Relaxed structures from a DFT study of these cases:
- an N dangling bond (backed by three Ga) with added F near the interface of Si3N4 on the polar faces of GaN
- an N dangling bond (backed by three Ga) near the interface of Si3N4 on the polar faces of GaN

They can include metastable forms and reference structures, such as a clean host or a free molecule. Learned potentials proposed many of the starting structures, and made any amorphous part.

A periodic cell (FGa75H20N146Si50, charge -1, net moment 1 μB), relaxed in r2SCAN:
292
Lattice="11.4786 0 0 -0.4415 11.4701 0 -0.2932 -0.2245 23.9293" pbc="T T T"
N 10.153 1.285 0.322
N 0.068 6.646 0.567
N 7.421 10.318 0.622
N 10.564 9.638 0.743
N 1.704 0.452 0.825
N 7.022 1.948 0.811
N 3.907 2.738 0.833
N 9.258 4.407 0.771
N 6.193 4.971 0.789
N 2.18 8.86 0.834
N 4.263 11.095 0.799
N 0.867 3.607 0.883
N 3.106 5.783 0.901
N 5.281 8.068 0.9
N 8.354 7.324 1.005
Ga 9.184 10.964 1.143
Ga 8.762 2.495 1.218
Ga 6.588 0.192 1.286
Ga 0.412 1.701 1.301
Ga 5.743 3.157 1.427
Ga 4.81 6.255 1.42
Ga 1.821 7.033 1.376
Ga 10.158 7.843 1.36
Ga 0.858 10.201 1.375
Ga 3.39 0.933 1.453
Ga 2.666 4.09 1.509
Ga 11.02 4.884 1.463
Ga 7.893 5.56 1.51
Ga 7.042 8.638 1.492
Ga 3.935 9.33 1.494
N 9.22 10.939 3.193
N 6.561 0.169 3.304
N 0.369 1.749 3.304
N 8.819 2.506 3.256
N 10.139 7.856 3.327
N 3.49 0.959 3.405
N 5.68 3.255 3.384
N 2.608 4.004 3.443
N 11.001 4.838 3.377
N 7.9 5.54 3.427
N 4.848 6.312 3.399
N 1.717 7.091 3.364
N 7.021 8.628 3.421
N 3.922 9.358 3.413
N 0.831 10.133 3.35
Ga 10.103 1.224 3.942
Ga 7.037 1.965 3.908
Ga 10.533 9.667 3.938
Ga 1.694 0.462 3.969
Ga 3.932 2.732 4.044
Ga 0.829 3.505 3.999
Ga 9.237 4.256 3.991
Ga 6.127 5.021 4.037
Ga 3.055 5.815 3.993
Ga -0.028 6.612 4.033
Ga 8.367 7.348 3.994
Ga 5.259 8.088 4.041
Ga 2.134 8.869 4.018
Ga 7.475 10.431 3.959
Ga 4.377 11.158 4.011
N 1.695 0.46 5.949
N 10.103 1.216 5.926
N 7.018 1.975 5.904
N 9.228 4.269 5.946
N 8.35 7.348 5.948
N 10.531 9.656 5.913
N 7.465 10.415 5.929
N 3.916 2.741 5.992
N 0.821 3.508 5.959
N 6.124 5.028 5.979
N 3.032 5.808 5.961
N -0.057 6.585 5.979
N 5.239 8.096 5.984
N 2.135 8.878 5.97
N 4.357 11.161 5.971
Ga 6.571 0.204 6.582
Ga 3.457 0.959 6.609
Ga 0.382 1.729 6.613
Ga 8.77 2.481 6.569
Ga 5.692 3.233 6.59
Ga 2.588 4.023 6.604
Ga 10.99 4.786 6.595
Ga 7.897 5.555 6.56
Ga 4.795 6.301 6.602
Ga 1.72 7.089 6.6
Ga 10.106 7.886 6.591
Ga 7.015 8.63 6.565
Ga 3.905 9.375 6.595
Ga 0.809 10.154 6.606
Ga 9.219 10.913 6.595
N 8.757 2.49 8.532
N 5.67 3.231 8.547
N 7.88 5.565 8.503
N 1.712 7.087 8.543
N 10.103 7.906 8.547
N 6.996 8.628 8.515
N 3.889 9.358 8.542
N 6.547 0.191 8.551
N 3.445 0.963 8.569
N 0.383 1.728 8.591
N 2.576 4.018 8.566
N 10.99 4.789 8.551
N 4.786 6.288 8.553
N 0.809 10.147 8.582
N 9.21 10.908 8.563
Ga 9.201 4.295 9.129
Ga -0.063 6.602 9.144
Ga 8.33 7.353 9.124
Ga 5.232 8.085 9.135
Ga 10.083 1.224 9.196
Ga 6.994 1.972 9.19
Ga 3.896 2.747 9.216
Ga 0.829 3.513 9.246
Ga 6.128 5.015 9.158
Ga 3.008 5.801 9.206
Ga 2.129 8.861 9.217
Ga 7.44 10.396 9.189
Ga 4.318 11.14 9.173
Ga 1.702 0.441 9.27
Ga 10.539 9.678 9.283
N 8.328 7.369 11.042
N 10.053 1.237 11.139
N 9.182 4.332 11.057
N 6.127 4.981 11.113
N -0.086 6.633 11.066
N 5.233 8.048 11.072
N 4.269 11.094 11.112
N 1.702 0.426 11.245
N 6.983 1.955 11.163
N 3.883 2.756 11.175
N 0.814 3.527 11.247
N 2.986 5.804 11.155
N 2.128 8.829 11.175
N 7.417 10.391 11.162
N 10.536 9.736 11.32
Ga 6.464 0.151 11.732
Ga 8.765 2.557 11.711
Ga 10.941 4.865 11.668
Ga 7.857 5.615 11.729
Ga 4.783 6.254 11.704
Ga 6.984 8.582 11.711
Ga 3.915 9.281 11.743
Ga 5.655 3.212 11.779
Ga 1.645 7.05 11.826
Ga 10.066 7.895 11.755
Ga 3.469 0.958 11.864
Ga 0.343 1.705 11.854
Ga 2.589 4.052 11.932
Ga 9.113 10.996 11.881
Ga 0.911 10.108 12.002
H 3.683 1.095 13.439
H 0.22 1.502 13.392
N 6.098 0.001 13.568
N 8.94 2.932 13.565
N 10.759 5.196 13.601
N 4.989 6.11 13.601
N 6.954 8.276 13.599
N 8.048 5.751 13.652
N 9.941 7.814 13.653
N 4.023 8.688 13.726
N 2.93 4.279 13.812
N 1.342 7.133 13.75
N 9.014 -0.021 13.949
N 5.562 3.129 13.883
N 1.521 9.83 13.933
H -0.044 4.536 14.02
H 6.534 3.388 14.097
Si 9.126 4.554 14.107
H 4.222 9.624 14.116
Si 8.35 7.399 14.183
Si 5.461 7.621 14.202
Si -0.277 6.835 14.299
Si 4.537 4.657 14.356
H 0.442 2.646 14.473
Si 2.334 8.352 14.461
H 9.319 10.953 14.502
Si 5.614 1.326 14.611
Si 6.952 11.152 14.647
Si 8.841 1.697 14.734
N 0.534 3.403 15.155
Si 0.837 10.577 15.247
N 7.261 1.36 15.311
Si 2.147 3.924 15.285
N 1.496 0.775 15.549
N 10.61 10.625 15.663
N 9.188 4.291 15.773
N 4.641 0.473 15.915
N 10.104 1.82 15.935
N 3.331 2.763 15.885
N 5.643 7.663 15.912
N 8.388 7.791 15.9
N 10.996 6.756 16.048
N 6.572 10.16 15.961
N 4.695 4.849 16.084
N 2.758 8.066 16.125
Si 10.617 3.449 16.204
Si -0.128 0.755 16.336
Si 2.996 1.188 16.299
H 8.978 5.05 16.408
N 1.923 5.27 16.427
Si 6.992 8.569 16.515
Si 4.31 7.974 16.867
N 1.185 9.934 16.853
Si 4.547 3.357 16.976
Si 9.672 7.468 16.989
Si 5.258 10.864 16.953
H 6.42 2.047 17.081
Si 3.434 5.429 17.188
Si 0.455 5.779 17.184
Si -0.462 10.096 17.278
N 4.176 9.606 17.511
N -0.378 4.224 17.625
Si 2.447 9.176 17.594
N 5.667 2.338 17.708
N 2.556 1.387 17.944
N -0.152 0.2 18.02
H 6.786 5.529 17.954
N 10.154 8.864 17.967
N 3.95 6.777 18.058
N 6.811 0.076 18.238
N 3.537 4.042 18.221
N 9.247 6.3 18.193
N 7.02 8.729 18.227
H 1.973 0.67 18.352
H 9.018 2.107 18.4
N 0.445 6.835 18.585
N 9.847 2.165 18.987
Si 2.704 2.753 18.973
Si 7.828 5.638 18.988
Si 10.187 3.854 19.101
Si 7.283 10.311 19.06
Si 5.841 1.243 19.158
N 2.017 8.914 19.318
Si 10.444 6.51 19.434
Si 10.401 0.639 19.454
N 8.509 4.184 19.615
N 8.925 10.69 19.564
Si 9.99 9.293 19.68
Si 4.052 6.422 19.783
Si 6.455 8.047 19.801
Si 1.433 7.379 19.926
N 4.957 -0.11 19.992
N 1.363 3.114 19.999
N 5.029 5.027 19.995
N 3.894 2.304 20.1
N 10.988 5.006 20.111
N 2.402 5.995 20.212
N 6.35 2.475 20.308
N 7.365 6.672 20.292
N 4.791 7.93 20.285
N 9.721 7.782 20.388
N 2.142 0.38 20.507
N 6.612 9.631 20.485
Si 1.167 4.752 20.632
N -0.105 9.93 20.583
Si 1.654 10.122 20.586
Si 4.979 3.465 20.673
Si 3.788 0.75 20.815
Si 4.791 9.7 20.843
Si 7.783 3.153 20.856
N 11.061 1.038 21.147
Si 1.186 1.681 21.08
H -0.472 10.698 21.158
Si 8.544 7.177 21.525
N 8.478 1.738 21.57
N 0.601 7.474 21.565
H 0.035 8.319 21.553
N 3.017 9.883 21.691
H 7.719 1.105 21.76
N 7.499 4.169 22.29
F 8.183 10.803 22.35
Si 9.923 1.593 22.425
N 4.671 3.627 22.381
N 0.933 4.975 22.355
N 9.597 6.008 22.402
N 4.091 0.929 22.488
N 1.788 2.398 22.545
H 5.671 6.042 22.506
N 5.342 10.006 22.505
N 10.378 3.25 22.61
N 7.794 8.2 22.577
Si -0.135 6.292 22.668
Si 7.037 9.687 22.683
Si 3.538 2.44 23.033
Si 9.088 4.439 22.954
Si 5.938 4.663 22.967
Si 3.906 10.781 22.98
Si 0.571 3.504 23.094
H 1.945 8.633 23.74
H 10.295 9.371 23.652
H 4.999 7.892 23.808
H 7.967 7.334 23.889

A periodic cell (FGa75H20N146Si50, charge -2), relaxed in r2SCAN:
292
Lattice="11.4786 0 0 -0.4415 11.4701 0 -0.2932 -0.2245 23.9293" pbc="T T T"
N 10.163 1.22 0.437
N 7.494 10.397 0.548
N 0.044 6.605 0.551
N 9.171 4.379 0.706
N 6.977 1.979 0.835
N 3.811 2.718 0.846
N 0.753 3.558 0.836
N 6.131 4.97 0.775
N 5.263 8.079 0.845
N 2.174 8.846 0.829
N 10.585 9.602 0.803
N 4.269 11.1 0.802
N 1.694 0.422 0.863
N 3.061 5.774 0.876
N 8.33 7.328 0.916
Ga 6.606 0.2 1.244
Ga 8.737 2.466 1.222
Ga 9.216 10.94 1.21
Ga 0.392 1.66 1.335
Ga 10.147 7.816 1.335
Ga 7.037 8.696 1.347
Ga 5.668 3.161 1.407
Ga 10.941 4.857 1.415
Ga 4.766 6.268 1.391
Ga 1.788 7.025 1.36
Ga 0.86 10.173 1.402
Ga 3.376 0.909 1.468
Ga 2.568 4.085 1.46
Ga 7.841 5.554 1.461
Ga 3.929 9.334 1.47
N 9.219 10.924 3.235
N 6.557 0.163 3.284
N 0.36 1.735 3.33
N 8.803 2.498 3.258
N 10.967 4.827 3.34
N 10.115 7.838 3.301
N 7.013 8.633 3.325
N 3.479 0.95 3.417
N 5.645 3.256 3.371
N 2.566 4.004 3.409
N 7.874 5.544 3.383
N 4.822 6.317 3.37
N 1.694 7.087 3.35
N 3.912 9.356 3.394
N 0.826 10.118 3.373
Ga 7.012 1.963 3.879
Ga 10.527 9.646 3.94
Ga 7.462 10.418 3.939
Ga 1.686 0.449 3.978
Ga 10.089 1.219 3.952
Ga 3.898 2.736 4.025
Ga 0.8 3.502 3.988
Ga 9.208 4.257 3.968
Ga 6.102 5.024 4.005
Ga 3.032 5.809 3.967
Ga -0.051 6.596 4.007
Ga 8.337 7.353 3.952
Ga 5.262 8.093 3.994
Ga 2.133 8.857 4.013
Ga 4.376 11.154 3.997
N 10.096 1.217 5.931
N 7.007 1.977 5.886
N 0.812 3.509 5.949
N 9.217 4.273 5.924
N 3.027 5.806 5.939
N 8.34 7.351 5.915
N 5.241 8.097 5.948
N 10.531 9.647 5.912
N 7.458 10.41 5.913
N 1.691 0.455 5.957
N 3.902 2.744 5.977
N 6.117 5.031 5.951
N -0.062 6.581 5.957
N 2.138 8.873 5.963
N 4.355 11.159 5.961
Ga 7.887 5.559 6.536
Ga 7.009 8.629 6.549
Ga 6.568 0.205 6.566
Ga 3.456 0.96 6.6
Ga 0.379 1.728 6.608
Ga 8.76 2.484 6.552
Ga 5.682 3.237 6.567
Ga 2.58 4.025 6.594
Ga 10.982 4.786 6.58
Ga 4.791 6.306 6.577
Ga 1.718 7.085 6.586
Ga 10.1 7.879 6.573
Ga 3.909 9.372 6.58
Ga 0.811 10.147 6.602
Ga 9.215 10.907 6.581
N 6.552 0.198 8.536
N 8.761 2.498 8.514
N 5.671 3.241 8.526
N 10.998 4.792 8.533
N 7.884 5.57 8.479
N 4.792 6.294 8.53
N 1.725 7.091 8.53
N 10.113 7.906 8.529
N 6.999 8.632 8.498
N 3.898 9.36 8.528
N 9.216 10.909 8.549
N 3.451 0.968 8.562
N 0.391 1.73 8.585
N 2.582 4.023 8.555
N 0.82 10.145 8.577
Ga 9.208 4.302 9.11
Ga 6.131 5.022 9.145
Ga -0.048 6.604 9.128
Ga 8.338 7.359 9.102
Ga 5.237 8.087 9.129
Ga 10.087 1.228 9.18
Ga 6.996 1.984 9.171
Ga 3.903 2.752 9.21
Ga 0.838 3.516 9.238
Ga 3.021 5.804 9.201
Ga 2.141 8.863 9.218
Ga 7.445 10.402 9.175
Ga 4.324 11.142 9.163
Ga 1.709 0.44 9.269
Ga 10.548 9.682 9.272
N 9.207 4.346 11.034
N -0.046 6.638 11.047
N 8.351 7.384 11.014
N 10.064 1.245 11.121
N 6.996 1.977 11.138
N 6.144 4.993 11.099
N 3.014 5.807 11.149
N 5.246 8.053 11.064
N 7.426 10.404 11.144
N 4.279 11.098 11.098
N 1.712 0.424 11.243
N 3.899 2.762 11.168
N 0.835 3.53 11.236
N 2.152 8.839 11.179
N 10.556 9.748 11.305
Ga 6.473 0.175 11.706
Ga 8.779 2.571 11.688
Ga 10.968 4.874 11.653
Ga 7.879 5.629 11.704
Ga 4.806 6.262 11.72
Ga 10.102 7.898 11.719
Ga 7.001 8.59 11.694
Ga 0.355 1.71 11.846
Ga 5.669 3.227 11.782
Ga 1.683 7.058 11.831
Ga 3.939 9.29 11.761
Ga 3.48 0.964 11.861
Ga 2.61 4.058 11.942
Ga 9.125 11.005 11.867
Ga 0.934 10.106 12.025
H 3.657 1.098 13.431
H 0.223 1.513 13.382
N 6.099 0.064 13.533
N 8.964 2.951 13.536
N 10.81 5.203 13.584
N 8.099 5.777 13.61
N 5.02 6.118 13.615
N 10.016 7.816 13.605
N 6.993 8.275 13.568
N 4.072 8.697 13.746
N 2.948 4.297 13.819
N 1.415 7.131 13.754
N 9.025 -0.003 13.924
N 5.574 3.154 13.876
H -0.003 4.534 14.009
N 1.566 9.813 13.982
H 6.547 3.406 14.093
Si 9.164 4.575 14.072
Si 8.416 7.427 14.137
H 4.271 9.628 14.144
Si 5.514 7.627 14.223
Si -0.21 6.845 14.284
Si 4.552 4.673 14.383
H 0.479 2.649 14.487
Si 2.405 8.336 14.512
H 9.308 10.961 14.485
Si 5.615 1.355 14.618
Si 6.947 11.194 14.608
Si 8.85 1.722 14.711
N 0.56 3.411 15.163
N 7.273 1.396 15.286
Si 2.179 3.926 15.302
Si 0.891 10.586 15.288
N 1.511 0.797 15.533
N 9.206 4.321 15.734
N 10.669 10.618 15.718
N 8.494 7.872 15.809
N 4.664 0.464 15.918
N 10.111 1.831 15.901
N 3.369 2.741 15.856
N 5.731 7.668 15.919
N 6.54 10.182 15.867
N -0.397 6.8 16.03
N 4.694 4.842 16.115
Si 10.617 3.457 16.18
N 2.852 8.036 16.189
Si -0.118 0.779 16.324
Si 3.021 1.177 16.294
H 9.032 5.102 16.354
N 1.945 5.265 16.444
Si 7.097 8.639 16.465
Si 9.776 7.61 16.92
N 1.299 10.013 16.92
Si 4.534 3.338 17.008
Si 4.442 7.931 16.96
Si 5.304 10.85 16.957
H 6.428 2.055 17.088
Si 0.47 5.756 17.183
Si 3.446 5.411 17.259
Si -0.357 10.179 17.355
N 11.045 4.211 17.619
Si 2.53 9.15 17.622
N 4.261 9.576 17.574
N 5.692 2.344 17.737
H 6.757 6.011 17.732
N 2.594 1.357 17.939
N -0.167 0.303 18.037
N 10.333 8.888 18
N 9.355 6.451 18.097
N 7.284 8.778 18.084
N 6.853 0.05 18.24
N 3.489 3.991 18.216
N 4.076 6.713 18.165
H 2.061 0.61 18.359
N 0.549 6.734 18.627
H 8.679 2.115 18.681
Si 7.829 6.034 18.725
Si 2.649 2.731 18.961
Si 9.984 3.881 19.039
Si 7.318 10.18 18.988
N 9.598 2.187 19.11
Si 5.941 1.236 19.172
N 8.287 4.42 19.246
N 2.094 8.829 19.346
Si 10.494 6.515 19.403
Si 10.292 0.65 19.452
N 8.939 10.643 19.552
Si 10.033 9.283 19.696
N 1.243 3.019 19.948
Si 4.271 6.284 19.905
N 4.953 -0.036 19.983
Si 1.578 7.25 19.953
N 10.857 4.962 20.083
N 3.739 2.311 20.187
N 5.383 4.869 20.194
N 2.518 5.827 20.26
N 7.444 6.652 20.278
N 6.38 2.475 20.374
Si 7.075 4.083 20.404
N 9.794 7.756 20.406
N 2.088 0.317 20.48
N 6.606 9.687 20.479
Si 1.073 4.639 20.592
N 4.824 7.814 20.592
N -0.059 9.85 20.619
Si 1.674 10.059 20.579
Si 3.717 0.731 20.817
Si 4.876 3.336 20.781
Si 6.5 7.967 20.829
Si 4.806 9.814 20.848
Si 1.069 1.585 21.04
N 10.935 0.937 21.141
H -0.434 10.635 21.167
Si 8.627 7.112 21.499
H 0.137 8.217 21.539
N 0.673 7.348 21.575
N 3.068 9.918 21.673
H 7.4 1.153 21.965
N 8.165 0.517 22.179
N 7.357 4.284 22.177
N 0.77 4.802 22.315
N 7.457 8.134 22.289
N 4.509 3.61 22.445
N 9.574 5.939 22.408
N 4.003 0.936 22.496
Si 9.698 1.263 22.484
N 1.631 2.279 22.534
N 10.104 3.021 22.539
F 8.995 10.035 22.451
N 5.419 10.179 22.477
Si 7.24 10.175 22.479
H 5.455 6.076 22.585
Si -0.15 6.202 22.658
Si 8.955 4.336 22.86
Si 3.382 2.405 23.048
Si 0.35 3.331 23.036
Si 5.782 4.691 22.952
Si 3.947 10.823 22.979
H 1.926 8.627 23.735
H 10.285 9.411 23.712
H 7.918 7.194 23.821
H 4.954 7.902 23.752

A periodic cell (FGa75H20N146Si50, charge -1, net moment 1 μB), relaxed in r2SCAN:
292
Lattice="11.4786 0 0 -0.4415 11.4701 0 -0.2932 -0.2245 23.9293" pbc="T T T"
N 0.01 6.618 0.537
N 10.064 1.288 0.626
N 9.157 4.397 0.707
N 6.948 1.987 0.819
N 3.804 2.714 0.84
N 0.753 3.558 0.844
N 6.1 4.978 0.767
N 4.253 11.095 0.796
N 1.651 0.448 0.936
N 3.028 5.78 0.881
N 8.286 7.359 0.905
N 5.22 8.078 0.894
N 2.129 8.865 0.857
N 10.508 9.617 0.874
N 7.413 10.407 1.029
Ga 8.694 2.507 1.299
Ga 6.515 0.267 1.389
Ga 0.346 1.688 1.414
Ga 5.655 3.182 1.423
Ga 10.927 4.863 1.418
Ga 7.836 5.627 1.427
Ga 4.729 6.262 1.413
Ga 1.747 7.032 1.371
Ga 10.05 7.809 1.353
Ga 0.803 10.187 1.435
Ga 9.216 10.994 1.366
Ga 3.343 0.914 1.491
Ga 2.551 4.087 1.47
Ga 7.004 8.578 1.484
Ga 3.888 9.335 1.505
N 8.755 2.513 3.32
N 10.944 4.831 3.348
N 10.096 7.845 3.345
N 6.511 0.195 3.38
N 3.455 0.956 3.438
N 0.328 1.751 3.391
N 5.618 3.265 3.385
N 2.545 4.005 3.42
N 7.845 5.541 3.386
N 4.791 6.318 3.39
N 1.669 7.09 3.364
N 6.968 8.628 3.438
N 3.88 9.366 3.424
N 0.794 10.127 3.408
N 9.193 10.934 3.351
Ga 1.658 0.456 4.005
Ga 10.056 1.246 4.014
Ga 6.978 1.996 3.958
Ga 3.874 2.743 4.045
Ga 0.777 3.519 4.015
Ga 9.178 4.278 3.989
Ga 6.085 5.034 4.018
Ga 3.004 5.81 3.983
Ga -0.077 6.6 4.024
Ga 8.322 7.338 3.973
Ga 5.212 8.088 4.045
Ga 2.098 8.86 4.036
Ga 10.507 9.635 3.995
Ga 7.422 10.423 4.002
Ga 4.327 11.158 4.053
N 6.979 1.986 5.94
N 8.318 7.35 5.945
N 1.669 0.46 5.984
N 10.07 1.227 5.982
N 3.879 2.747 5.997
N 0.79 3.516 5.975
N 9.196 4.281 5.95
N 6.093 5.034 5.969
N 3.002 5.807 5.955
N -0.084 6.581 5.979
N 5.207 8.097 5.989
N 2.112 8.875 5.987
N 10.509 9.649 5.96
N 7.428 10.416 5.966
N 4.325 11.161 6.004
Ga 6.539 0.209 6.603
Ga 3.428 0.966 6.627
Ga 0.36 1.735 6.632
Ga 8.737 2.498 6.587
Ga 5.653 3.247 6.595
Ga 2.557 4.029 6.609
Ga 10.958 4.791 6.601
Ga 7.863 5.563 6.556
Ga 4.765 6.303 6.597
Ga 1.692 7.085 6.599
Ga 10.076 7.876 6.596
Ga 6.986 8.624 6.57
Ga 3.879 9.372 6.611
Ga 0.789 10.152 6.629
Ga 9.192 10.912 6.613
N 8.74 2.501 8.546
N 7.863 5.571 8.502
N 1.702 7.089 8.544
N 6.982 8.629 8.521
N 6.53 0.196 8.568
N 3.431 0.968 8.587
N 0.374 1.731 8.61
N 5.65 3.24 8.551
N 2.562 4.022 8.57
N 10.977 4.793 8.557
N 4.773 6.293 8.55
N 10.091 7.905 8.555
N 3.879 9.359 8.556
N 0.802 10.15 8.605
N 9.197 10.911 8.579
Ga 9.186 4.306 9.127
Ga -0.071 6.605 9.141
Ga 8.318 7.357 9.122
Ga 5.221 8.086 9.14
Ga 10.069 1.23 9.195
Ga 6.976 1.98 9.189
Ga 3.882 2.753 9.22
Ga 0.818 3.517 9.248
Ga 6.114 5.022 9.155
Ga 3 5.804 9.202
Ga 2.121 8.86 9.223
Ga 7.427 10.398 9.188
Ga 4.303 11.143 9.181
Ga 1.692 0.445 9.289
Ga 10.529 9.679 9.284
N 8.334 7.379 11.041
N 10.051 1.246 11.137
N 9.184 4.347 11.053
N 6.131 4.987 11.11
N 2.997 5.806 11.149
N -0.071 6.639 11.064
N 5.238 8.051 11.078
N 4.266 11.095 11.12
N 6.979 1.96 11.158
N 3.884 2.758 11.177
N 0.818 3.531 11.248
N 2.138 8.831 11.181
N 7.419 10.395 11.158
N 1.706 0.431 11.275
N 10.544 9.743 11.323
Ga 6.467 0.154 11.719
Ga 8.759 2.569 11.689
Ga 10.948 4.871 11.652
Ga 7.859 5.627 11.721
Ga 4.789 6.258 11.705
Ga 10.08 7.9 11.738
Ga 6.99 8.59 11.707
Ga 5.657 3.219 11.773
Ga 1.665 7.051 11.818
Ga 3.923 9.283 11.754
Ga 3.479 0.966 11.87
Ga 0.337 1.714 11.855
Ga 2.596 4.056 11.926
Ga 9.116 11.001 11.867
Ga 0.922 10.102 12.007
H 3.76 1.119 13.448
H 0.185 1.53 13.392
N 8.924 2.956 13.539
N 6.104 -0.013 13.553
N 10.784 5.199 13.587
N 8.074 5.78 13.64
N 5.019 6.109 13.598
N 9.991 7.819 13.638
N 6.984 8.291 13.599
N 1.397 7.115 13.743
N 4.061 8.675 13.746
N 2.959 4.284 13.797
N 9.021 -0.015 13.923
N 5.585 3.132 13.86
N 1.585 9.799 13.943
H -0.02 4.535 14
H 6.56 3.379 14.072
Si 9.14 4.571 14.081
H 4.256 9.614 14.128
Si 8.394 7.423 14.161
Si 5.499 7.615 14.202
Si 4.567 4.652 14.347
Si -0.224 6.833 14.269
H 0.467 2.669 14.438
Si 2.387 8.32 14.481
H 9.33 10.963 14.467
Si 5.606 1.323 14.579
Si 6.962 11.162 14.625
Si 8.835 1.709 14.69
N 0.568 3.403 15.144
Si 0.91 10.584 15.23
N 7.264 1.367 15.277
Si 2.189 3.911 15.268
N 1.54 0.793 15.465
N 10.682 10.628 15.624
N 9.202 4.316 15.747
N 3.387 2.74 15.836
N 4.665 0.456 15.903
N 10.116 1.834 15.854
N 5.695 7.654 15.913
N 8.46 7.853 15.873
N 6.598 10.175 15.948
N -0.389 6.782 16.018
N 4.728 4.838 16.072
Si -0.093 0.792 16.224
Si 10.624 3.454 16.16
N 2.805 8.025 16.17
Si 3.029 1.175 16.255
H 9.053 5.11 16.356
N 1.967 5.252 16.409
Si 7.035 8.59 16.473
Si 9.803 7.575 16.905
Si 4.375 7.927 16.908
N 1.281 10.012 16.874
Si 5.273 10.865 16.938
Si 4.575 3.342 16.958
H 6.461 2.051 17.08
Si 3.471 5.39 17.2
Si 0.507 5.75 17.158
Si -0.377 10.194 17.262
N 4.236 9.576 17.522
N 11.079 4.218 17.594
Si 2.503 9.163 17.597
N 5.724 2.366 17.713
H 6.808 6.039 17.829
N -0.149 0.318 17.927
N 2.585 1.351 17.894
N 10.294 8.914 17.924
N 9.393 6.435 18.106
N 4.083 6.691 18.106
N 6.812 0.109 18.211
N 3.547 3.998 18.185
N 7.06 8.773 18.19
H 2.018 0.625 18.307
H 8.728 2.171 18.392
N 0.596 6.75 18.595
Si 7.916 5.98 18.794
N 9.587 2.216 18.934
Si 2.742 2.716 18.91
Si 7.354 10.371 18.938
Si 10.044 3.882 19.016
Si 5.849 1.285 19.18
Si 10.349 0.738 19.324
N 8.354 4.431 19.348
N 2.114 8.844 19.33
Si 10.565 6.504 19.397
N 8.977 10.697 19.462
Si 10.09 9.312 19.622
Si 4.282 6.255 19.833
Si 6.502 8.125 19.754
Si 1.605 7.267 19.942
N 4.984 -0.147 19.995
N 3.966 2.201 20
N 1.435 3.062 19.962
N 10.943 4.943 20.056
N 5.433 4.874 20.171
N 2.571 5.866 20.271
N 7.477 6.832 20.255
N 9.86 7.785 20.334
N 4.892 7.909 20.295
N 6.443 2.444 20.398
N 6.696 9.72 20.407
N 2.155 0.322 20.473
Si 7.136 4.01 20.458
N -0.039 9.906 20.537
Si 1.152 4.648 20.613
Si 1.695 10.068 20.562
Si 3.781 0.691 20.797
Si 4.924 3.333 20.764
Si 4.741 9.688 20.843
N 10.985 1.084 20.894
Si 1.115 1.611 20.977
H -0.399 10.726 21.038
N 0.681 7.344 21.546
Si 8.686 7.251 21.468
H 0.141 8.209 21.518
N 3.084 9.848 21.695
Si 7.162 10.087 22.064
N 7.358 4.277 22.191
N 8.35 0.206 22.253
N 0.771 4.793 22.318
N 9.555 5.952 22.332
H 7.573 0.865 22.355
N 4.482 3.606 22.398
N 8.103 8.626 22.4
N 4.055 0.922 22.471
N 1.647 2.256 22.514
H 5.465 6.087 22.547
N 5.458 10.091 22.459
Si 9.909 1.029 22.604
N 10.135 2.929 22.578
Si -0.165 6.199 22.657
F 10.405 11.157 22.842
Si 8.971 4.307 22.868
Si 0.356 3.306 23.043
Si 5.768 4.701 22.952
Si 3.979 10.804 22.984
Si 3.385 2.381 23.051
H 8.065 8.259 23.367
H 4.949 7.902 23.803
H 1.883 8.653 23.764
H 10.226 9.456 23.787
